## reaction Al(EtCp)Cl* → Al(EtCp)* + Cl* on Al/Ir-terminated IrAl(110)
r2SCAN+rVV10//rev-vdW-DF2 results
remark: this method puts whole depositions too far uphill
reaction energy with each species adsorbed separately: 0.80 eV

## SiCl$_{3}$(ads) → SiCl$_{2}$(ads) + Cl(ads) on NiSi(010) (Ni/Si termination, b < a < c)
RPBE//rev-vdW-DF2 results
remark: not checked against measurements
reaction energy with each species adsorbed separately: -0.67 eV

## reaction Ta((CH3)3CN)(N(CH3)2)(NH2)* + H* → Ta((CH3)3CN)(NH2)* + HN(CH3)2* on N-terminated ε-TaN(10-11)
rev-vdW-DF2 results
remark: this method puts whole depositions too far uphill
reaction energy with each species adsorbed separately: 0.83 eV

## SiO$_{2}$(101) surface (α-cristobalite) bearing 4.9 OH/nm² as single silanols, reaction O-SiPh(OMe)2* + H → O-SiPh(OMe)* + MeOH (ligand's removal by a hydrogen atom; following O-H* + SiPh(OMe)3 → O-SiPh(OMe)2* + MeOH; the grafted Si is bonded to one O of the surface), 1.63 nm² cell
HSE06-D3(BJ)//r2SCAN+rVV10 results
remark: not checked against measurements
energy of reaction between isolated reactants and isolated products: 1.00 eV